Calculated properties

interfacial H interstitial, CoSi2(110) on Si(110), 0.8·10¹⁴ at./cm² by r²SCAN (remark: the contact is strongly strained; an idealized interface; this method failed its lab check) => segregation energy (from the interior of Si) -1.73 eV, segregation energy (from the interior of CoSi2) -0.87 eV
TiSi2 (010) [Cmcm]/Nb2O5 (111) [C2/c] interface by r2SCAN+rVV10 (remark: this method failed a lab check: work of separation) => work of separation 1.95 J/m²